Calculated properties

| Crystal | Functional | Remark | Refractive index n at λ = 1550 nm |
|---|---|---|---|
| a-Te-Se-Ge (27 at.% Se and 13 at.% Ge, balance Te) | r²SCAN with HSE06's shift | a learned potential made the glass | 3.901 |
| amorphous Ge11In11Te78 | r²SCAN with HSE06's shift | a learned potential made the glass | 4.467 |
| a-Se-Ge-Sn (21 at.% Ge and 12 at.% Sn, balance Se) | r²SCAN with HSE06's shift | a learned potential made the glass | 2.586 |
| amorphous Ge44Sb25Te18Se13 | r²SCAN with HSE06's shift | a learned potential made the glass | 4.843 |